Computed values

Formula, Symmetry, Case, Theory, Result, expt.
K₂CaC₂O₆, "R3̄m, No. 166", -1.5% (0001) biaxial strain, SCAN, theoretical band gap 4.95 eV, -
NiPbC, "F4̄3m, No. 216", -, PBEsol, lowest ω_opt(Γ) (< 0 if imaginary) -164.7 1/cm, -
Ga6P2As3Sb, P3m1, -, PBEsol, average volume per atom 18.7 Å^3/atom, -
AgLi, "P4/mmm, No. 123", -, r²SCAN, density of states N(E) averaged over approximately E_F ± 0.2 eV 0.280 states/eV per atom; ⟨v_F⟩ 10.20 10⁵ m/s, -
Tl3AsS3, R3m, -, WC, CBM effective mass 0.30 m_e, -
orthorhombic magnesium silicon nitride, -, +2.4% (010) biaxial strain, PET-OMat-S (machine-learned potential), strain energy 11.38 meV atom⁻¹; mean in-plane stress σ_∥ (positive = tensile) 6.964 GPa, -
Sc2Se2Te, R-3m, -, LDA, "theoretical direct gap E_g,dir 1.282 eV", -
CsFeBr₄, "P4/mmm, No. 123", at the lattice parameters of RbFeBr₄, r²SCAN, magnetic moment 0.00 μB per atom, -
zincblende aluminium nitride, -, -, r²SCAN, theoretical band gap 3.98 eV, "band gap = 5.34 eV (zinc blende, indirect)"
tetragonal Ruddlesden-Popper Sr₃Hf₂O₇, -, -, MACE-MPA-0+D3(BJ) (machine-learned potential), average volume per atom 14.7 Å^3/atom, -
ScZnInC₂, "P4̄m2, No. 115", -, PBEsol, ΔH_f 0.51 eV atom⁻¹, -
PtNiSi₂, "Pmc2₁, No. 26", uniaxial strain ∥ [010]: +3.6%, PBEsol, theoretical band gap 0.00 eV, -